At the transition-state theory on ωB97M-V//r²SCAN+rVV10 with a CCSD(T) cluster correction level, the etch step (*Si)2(*SiH)SiH + MeOH(g) → (*Si)2(*SiH)Si(OCH3) + H2(g) (MeOH replacing H) on Si(100)-(2×1):H with one H on each dimer atom (1.18 nm² cell) (remark: r2SCAN+rVV10 missed its lab check on barriers) shows a log10 of the rate of crossing the barrier in s⁻¹ (from the gas at 1 Torr, per free site, 25 °C) of -21.1, a log10 of the rate of crossing the barrier in s⁻¹ (from the gas at 1 Torr, per free site, 250 °C) of -11.4, a log10 of the rate of crossing the barrier in s⁻¹ (from the gas at 1 Torr, per free site, 600 °C) of -6.0, a log10 of the rate constant of crossing the barrier in s⁻¹ (from the adsorbed state, 25 °C) of -15.6, a log10 of the rate constant of crossing the barrier in s⁻¹ (from the adsorbed state, 250 °C) of -4.0 and a log10 of the rate constant of crossing the barrier in s⁻¹ (from the adsorbed state, 600 °C) of 2.2.
At the transition-state theory on rev-vdW-DF2//r²SCAN+rVV10 level, the reaction O-Zr(NMe2)3* + NH3 → O-Zr(NH2)(NMe2)2* + HNMe2 (co-reactant's ligand exchange; following O-H* + Zr(NMe2)4 → O-Zr(NMe2)3* + HNMe2; the grafted Zr is bonded to one O and one OH of the surface) on α-cristobalite SiO2(101) surface with a single-silanol density of 4.9 nm⁻² (1.63 nm² cell) (remark: r2SCAN+rVV10 missed its lab check on barriers; a barrierless path may exist; a lower path may exist) shows a log10 of the rate of crossing the barrier in s⁻¹ (from the gas at 1 Torr, per free site, 100 °C) of -4.6, a log10 of the rate of crossing the barrier in s⁻¹ (from the gas at 1 Torr, per free site, 200 °C) of -3.3, a log10 of the rate of crossing the barrier in s⁻¹ (from the gas at 1 Torr, per free site, 300 °C) of -2.4, a log10 of the rate of crossing the barrier in s⁻¹ (from the gas at 1 Torr, per free site, 400 °C) of -1.8, a log10 of the rate constant of crossing the barrier in s⁻¹ (from the adsorbed state, 100 °C) of -1.1 and a log10 of the rate constant of crossing the barrier in s⁻¹ (from the adsorbed state, 200 °C) of 1.7.
At the transition-state theory on HSE06-D3(BJ)//r²SCAN+rVV10 level, the reaction Ge2H6(g) → GeH3* + GeH3* (dissociative adsorption; GeH3 goes to the Si atom and GeH3 to the C atom) at the two atoms of one dimer (bare Si and bare C) on otherwise H-covered Si(001)-2×1 (2.36 nm² cell) (remark: r2SCAN+rVV10 missed its lab check on barriers) shows a log10 of the rate of crossing the barrier in s⁻¹ (from the gas at 1 Torr, per free site, 400 °C) of 2.2, a log10 of the rate of crossing the barrier in s⁻¹ (from the gas at 1 Torr, per free site, 600 °C) of 2.1, a log10 of the rate of crossing the barrier in s⁻¹ (from the gas at 1 Torr, per free site, 800 °C) of 2.1, a log10 of the rate of crossing the barrier in s⁻¹ (from the gas at 1 Torr, per free site, 1000 °C) of 2.2, a log10 of the rate constant of crossing the barrier in s⁻¹ (from the adsorbed state, 400 °C) of 8.7 and a log10 of the rate constant of crossing the barrier in s⁻¹ (from the adsorbed state, 600 °C) of 9.5.
At the transition-state theory on ωB97M-V//r²SCAN+rVV10 level, the reaction N-AlCl2* + H → N-AlCl* + HCl (ligand's removal by a hydrogen atom; following N-H* + AlCl3 → N-AlCl2* + HCl; the grafted Al is bonded to one N and two NH2 of the surface) on AlN(10-10) with NH2 on every surface Al and H on every surface N, one per atom (0.93 nm² cell) (remark: not checked against measurements; the products lie above the transition state) shows a log10 of the rate of crossing the barrier in s⁻¹ (from the gas at 1 Torr, per free site, 100 °C) of -10.8, a log10 of the rate of crossing the barrier in s⁻¹ (from the gas at 1 Torr, per free site, 200 °C) of -7.4, a log10 of the rate of crossing the barrier in s⁻¹ (from the gas at 1 Torr, per free site, 300 °C) of -5.1 and a log10 of the rate of crossing the barrier in s⁻¹ (from the gas at 1 Torr, per free site, 400 °C) of -3.6.
At the transition-state theory on RPBE//r²SCAN+rVV10 level, the reaction SiH2Cl2(g) → SiHCl2* + H* (dissociative adsorption; SiHCl2 goes to the Ge atom and H to the Si atom) at the two atoms of one dimer (bare Si and bare Ge) on clean silicon (001) surface with a 2×1 reconstruction (2.36 nm² cell) (remark: r2SCAN+rVV10 missed its lab check on barriers) shows a log10 of the rate of crossing the barrier in s⁻¹ (from the gas at 1 Torr, per free site, 400 °C) of -3.1, a log10 of the rate of crossing the barrier in s⁻¹ (from the gas at 1 Torr, per free site, 600 °C) of -2.1, a log10 of the rate of crossing the barrier in s⁻¹ (from the gas at 1 Torr, per free site, 800 °C) of -1.4 and a log10 of the rate of crossing the barrier in s⁻¹ (from the gas at 1 Torr, per free site, 1000 °C) of -0.9.
At the transition-state theory on HSE06-D3(BJ)//r²SCAN+rVV10 level, the etch step *SnF + HF(g) → *SnF-F + H (on 1 O) (HF splitting its H-F bond) on fluorinated rutile SnO2(110), with 4.7 terminal F and 4.7 bridging F per nm² (1.29 nm² cell) (remark: not checked against measurements; sensitive to the slab's thickness) shows a log10 of the rate of crossing the barrier in s⁻¹ (from the gas at 1 Torr, per free site, 25 °C) of -22.0, a log10 of the rate of crossing the barrier in s⁻¹ (from the gas at 1 Torr, per free site, 250 °C) of -11.9, a log10 of the rate of crossing the barrier in s⁻¹ (from the gas at 1 Torr, per free site, 600 °C) of -6.4, a log10 of the rate constant of crossing the barrier in s⁻¹ (from the adsorbed state, 25 °C) of -17.6, a log10 of the rate constant of crossing the barrier in s⁻¹ (from the adsorbed state, 250 °C) of -5.1 and a log10 of the rate constant of crossing the barrier in s⁻¹ (from the adsorbed state, 600 °C) of 1.5.
According to transition-state theory on RPBE//r²SCAN+rVV10, the etch step CF4(g) → CF3 (on 1 O) + F (on 2 Zn) (CF4 breaking its C-F bond) on pristine wurtzite ZnO(10-10) (1.34 nm² cell) (remark: not checked against measurements) has a log10 of the rate of crossing the barrier in s⁻¹ (from the gas at 1 Torr, per free site, 25 °C) of -40.1, a log10 of the rate of crossing the barrier in s⁻¹ (from the gas at 1 Torr, per free site, 250 °C) of -21.9 and a log10 of the rate of crossing the barrier in s⁻¹ (from the gas at 1 Torr, per free site, 600 °C) of -12.0.
At the transition-state theory on RPBE//r²SCAN+rVV10 level, the etch step (*N)SiF3 + HCl(g) → *NH + SiClF3(g) (HCl breaking the last Si-N back bond; once the site has reacted with 2 HF) on amorphous Si3N4 substrate covered with NH2 at 4.3 per nm² and NH at 4.3 per nm² (at the Si that starts bonded to F at 1.58, F at 1.58, F at 1.58 and N at 1.67 Å, whose 1.67 Å bond breaks, 1.16 nm² cell) (remark: r2SCAN+rVV10 missed its lab check on barriers; its edge-sharing tetrahedra may be unusually reactive; one patch of a glass that a learned potential made; one site of one small amorphous model; the surface is metastable, as it has a lower form) shows a log10 of the rate of crossing the barrier in s⁻¹ (from the gas at 1 Torr, per free site, 25 °C) of -13.5, a log10 of the rate of crossing the barrier in s⁻¹ (from the gas at 1 Torr, per free site, 250 °C) of -6.9 and a log10 of the rate of crossing the barrier in s⁻¹ (from the gas at 1 Torr, per free site, 600 °C) of -3.4.
According to transition-state theory on RPBE//r²SCAN+rVV10, the reaction O-H* + GaMe3 → O-GaMe2* + CH4 (first ligand exchange) on hydroxylated monoclinic HfO2(001), with 7.6 bridging OH per nm² (1.06 nm² cell) (remark: r2SCAN+rVV10 missed its lab check on barriers) has a log10 of the rate of crossing the barrier in s⁻¹ (from the gas at 1 Torr, per free site, 200 °C) of -8.1, a log10 of the rate of crossing the barrier in s⁻¹ (from the gas at 1 Torr, per free site, 300 °C) of -6.7 and a log10 of the rate of crossing the barrier in s⁻¹ (from the gas at 1 Torr, per free site, 400 °C) of -5.7.
At the transition-state theory on r²SCAN+rVV10 level, the ligand transfer F* + SOCl2 → Cl* + SOFCl, which hands Cl to a top In atom (originally bonded to 3 O and 3 F) on fluorinated bixbyite In2O3(111), with 3.4 F per nm² (1.78 nm² cell) (remark: this method missed its lab check on barriers; a higher saddle may lie on the way; the barrier may be largely the molecule's release from another site; the products lie above the transition state) shows a log10 of the rate of crossing the barrier in s⁻¹ (from the gas at 1 Torr, per free site, 150 °C) of -5.0, a log10 of the rate of crossing the barrier in s⁻¹ (from the gas at 1 Torr, per free site, 250 °C) of -4.0, a log10 of the rate of crossing the barrier in s⁻¹ (from the gas at 1 Torr, per free site, 350 °C) of -3.3, a log10 of the rate constant of crossing the barrier in s⁻¹ (from the adsorbed state, 150 °C) of -3.8, a log10 of the rate constant of crossing the barrier in s⁻¹ (from the adsorbed state, 250 °C) of -0.7 and a log10 of the rate constant of crossing the barrier in s⁻¹ (from the adsorbed state, 350 °C) of 1.4.
According to transition-state theory on RPBE//r²SCAN+rVV10, the reaction SiH2Cl2(g) → SiH2Cl* + Cl* (dissociative adsorption) at the two atoms of one dimer (bare Si and bare Si) on hydrogen-covered Si(001)-(2×1) surface, apart from the reaction site, with one gallium atom in the nearest equivalent top-layer site that has no bond to the reaction site (no H on Ga, 2.36 nm² cell) (remark: r2SCAN+rVV10 missed its lab check on barriers) has a log10 of the rate of crossing the barrier in s⁻¹ (from the gas at 1 Torr, per free site, 400 °C) of -0.9, a log10 of the rate of crossing the barrier in s⁻¹ (from the gas at 1 Torr, per free site, 600 °C) of -0.4, a log10 of the rate of crossing the barrier in s⁻¹ (from the gas at 1 Torr, per free site, 800 °C) of 0.0 and a log10 of the rate of crossing the barrier in s⁻¹ (from the gas at 1 Torr, per free site, 1000 °C) of 0.3.
At the transition-state theory on rev-vdW-DF2//r²SCAN+rVV10 level, the reaction PH3(g) → PH2* + H* (dissociative adsorption; PH2 goes to the Ge atom and H to the Sn atom) at the two atoms of one dimer (bare Ge and bare Sn) on clean germanium (001) surface with a 2×1 reconstruction (2.56 nm² cell) (remark: r2SCAN+rVV10 missed its lab check on barriers) shows a log10 of the rate of crossing the barrier in s⁻¹ (from the gas at 1 Torr, per free site, 300 °C) of -0.2, a log10 of the rate of crossing the barrier in s⁻¹ (from the gas at 1 Torr, per free site, 400 °C) of 0.1, a log10 of the rate of crossing the barrier in s⁻¹ (from the gas at 1 Torr, per free site, 500 °C) of 0.4, a log10 of the rate constant of crossing the barrier in s⁻¹ (from the adsorbed state, 300 °C) of 3.3, a log10 of the rate constant of crossing the barrier in s⁻¹ (from the adsorbed state, 400 °C) of 4.6 and a log10 of the rate constant of crossing the barrier in s⁻¹ (from the adsorbed state, 500 °C) of 5.6.
At the transition-state theory on r²SCAN+rVV10 level, the ligand transfer F* + SiCl4 → Cl* + SiFCl3, which hands Cl to a top Ca atom (originally bonded to 7 F) on CaF2(111) (1.52 nm² cell) (remark: this method missed its lab check on barriers) shows a log10 of the rate of crossing the barrier in s⁻¹ (from the gas at 1 Torr, per free site, 150 °C) of 2.0, a log10 of the rate of crossing the barrier in s⁻¹ (from the gas at 1 Torr, per free site, 250 °C) of 1.8, a log10 of the rate of crossing the barrier in s⁻¹ (from the gas at 1 Torr, per free site, 350 °C) of 1.7, a log10 of the rate constant of crossing the barrier in s⁻¹ (from the adsorbed state, 150 °C) of 8.2, a log10 of the rate constant of crossing the barrier in s⁻¹ (from the adsorbed state, 250 °C) of 9.1 and a log10 of the rate constant of crossing the barrier in s⁻¹ (from the adsorbed state, 350 °C) of 9.6.
According to transition-state theory on RPBE//r²SCAN+rVV10, the reaction SiH3Cl(g) → SiH3* + Cl* (dissociative adsorption) at the two atoms of one dimer (bare Ge and bare Ge) on H-terminated Ge(001)-(2×1) except at the reaction site (2.56 nm² cell) (remark: r2SCAN+rVV10 missed its lab check on barriers) has a log10 of the rate of crossing the barrier in s⁻¹ (from the gas at 1 Torr, per free site, 300 °C) of -3.6, a log10 of the rate of crossing the barrier in s⁻¹ (from the gas at 1 Torr, per free site, 400 °C) of -2.8 and a log10 of the rate of crossing the barrier in s⁻¹ (from the gas at 1 Torr, per free site, 500 °C) of -2.1.
At the transition-state theory on r²SCAN+rVV10 level, the reaction Zn(CH3)2(g) + H* → ZnCH3* + CH4(g) (exchange with a surface group; the molecule's C atom bonds to the surface group's H atom, and the rest of the molecule stays on the surface) at a surface P atom on H-covered GaP(001)-2×2 (one H on each dimer, 1.18 nm² cell) (remark: not checked against measurements) shows a log10 of the rate of crossing the barrier in s⁻¹ (from the gas at 1 Torr, per free site, 400 °C) of -1.4, a log10 of the rate of crossing the barrier in s⁻¹ (from the gas at 1 Torr, per free site, 550 °C) of -0.8, a log10 of the rate of crossing the barrier in s⁻¹ (from the gas at 1 Torr, per free site, 700 °C) of -0.3, a log10 of the rate constant of crossing the barrier in s⁻¹ (from the adsorbed state, 400 °C) of 5.9, a log10 of the rate constant of crossing the barrier in s⁻¹ (from the adsorbed state, 550 °C) of 7.1 and a log10 of the rate constant of crossing the barrier in s⁻¹ (from the adsorbed state, 700 °C) of 7.9.
According to transition-state theory on HSE06-D3(BJ)//r²SCAN+rVV10, the reaction SiHCl3(g) → SiHCl2* + Cl* (dissociative adsorption) at the two atoms of one dimer (bare Si and bare Si) on hydrogen-covered Si(001)-(2×1) surface, apart from the reaction site, with one antimony atom in the nearest equivalent top-layer site that has no bond to the reaction site (no H on Sb, 2.36 nm² cell) (remark: r2SCAN+rVV10 missed its lab check on barriers) has a log10 of the rate of crossing the barrier in s⁻¹ (from the gas at 1 Torr, per free site, 400 °C) of 3.7, a log10 of the rate of crossing the barrier in s⁻¹ (from the gas at 1 Torr, per free site, 600 °C) of 3.2, a log10 of the rate of crossing the barrier in s⁻¹ (from the gas at 1 Torr, per free site, 800 °C) of 2.9, a log10 of the rate of crossing the barrier in s⁻¹ (from the gas at 1 Torr, per free site, 1000 °C) of 2.7, a log10 of the rate constant of crossing the barrier in s⁻¹ (from the adsorbed state, 400 °C) of 10.8 and a log10 of the rate constant of crossing the barrier in s⁻¹ (from the adsorbed state, 600 °C) of 11.0.